[HISS] chlorine-on-oxygen substitutional defect in amorphous indium-gallium-zinc oxide (In:Ga:Zn molar ratio of 1:1:4), O site, first coordination shell in the undefected structure: 2 Zn (1.91, 1.92 Å) + 1 In (2.08 Å) (remark: a learned potential made the glass; not checked against measurements; one site in one model; includes a lasting rearrangement of the glass): transition level below conduction band (+1/-1) = -0.45 eV
[HSE06 hybrid DFT] an interstitial O2 molecule in amorphous In-Zn oxide (In:Zn = 5:1), at a site beside a void where it rests at charge 0 as a triplet O2 molecule, with O bonded to In at 2.37 Å, In at 2.44 Å, and O bonded to no metal (remark: a learned potential made the glass; not checked against measurements, and a related check on crystals missed; one site in one model): transition level below conduction band (0/-2) = 0.03 eV
[r2SCAN meta-GGA] a-In-Ga-Zn-O (In:Ga:Zn = 2:3:1) containing an H_i defect, 174-atom cell, configuration 6 (remark: a learned potential made the glass; not checked against measurements; the RPA puts such levels lower in energy): transition level below conduction band (+1/-1, between each charge's most stable site, counting only the hydride at -1) = -0.91 eV, transition level below conduction band (+1/-1, between each charge's most stable site) = -0.46 eV
[HSE06 hybrid DFT] oxygen interstitial (O_i) in amorphous InGaZnO4, at a site where it rests at charge 0 as a peroxide ion, with O bonded to Ga at 1.99 Å, Zn at 2.06 Å, In at 2.30 Å, and O bonded to Zn at 1.99 Å, Zn at 2.20 Å (remark: a learned potential made the glass; not checked against measurements, and a related check on crystals missed; the RPA puts such levels lower in energy; one site in one model): transition level below conduction band (0/-2) = 1.31 eV